We ran DFT-HSE06 on AgZn2InSe4 (I-42m) and found that its formation energy is -0.7 eV per atom.
When TiV2 (Fd-3m) is calculated with DFT (LDA), the density of states within about 0.2 eV of the Fermi level is 2.657 states/eV per atom.
We ran DFT-PBEsol on Nb2Pt (I4/mcm) and found that its density of states within about 0.2 eV of the Fermi level is 0.940 states/eV per atom, its shear modulus (Hill average) is 90.45 GPa, its Young's modulus (Hill average) is 239.6 GPa, its elastic constant C11 is 333.7 GPa, its elastic constant C12 is 194.7 GPa and its elastic constant C13 is 136.0 GPa.
We ran SevenNet-l3i5 (machine-learned potential) on MgHg4O5 (I4/m) and found that its volume is 14 Å³ per atom.
We ran DFT-r2SCAN on TiMo (Amm2) and found that its phonon-limited resistivity at 300 K is 32 μΩ cm.
When Sc2B (P-3m1) is calculated with optPBE-vdW (remark: without LO-TO splitting), the highest zone-center phonon is 479 cm⁻¹.
We ran r2SCAN50 on BaSrPb2O6 (I-42m) (remark: doubtful: the cell and its end members may not have kept one structure) and found that its energy of mixing from BaPbO3 and SrPbO3 in the I4/mcm structure is 4.753 meV/atom.
We ran M08-HX on Rb3K3Hg3Te2Se (Imm2) and found that its computed band gap is 4.4 eV.